First-principles data

## zinc-blende Ge₀.₅Si₀.₅ (F-43m, no. 216), interstitial F (Fᵢ), ordered structure, -1 charge state, defect concentration 1×10²⁰ cm⁻³, electron-phonon scattering neglected
PBEsol (partly with r2SCAN force constants) + T-matrix and Boltzmann transport results
remark: the same calculation in r2SCAN missed its lab check on dopants that give free carriers; the real, disordered material conducts heat much less well
loss of lattice thermal conductivity (LTC) at room temperature: 33 %
added lattice thermal resistivity Δ(1/κL) at room temperature: 4.4 m K/kW

## transition state for conversion of SiH₂I₂ and HCOOH into SiH₂IOCHO and HI by homogeneous vapor-phase protonolysis, via the spin-singlet route
ωB97X-D3(BJ) results
forming H–I bond length: 2.34 Å
Mayer bond order of the developing hydrogen–iodine bond: 0.21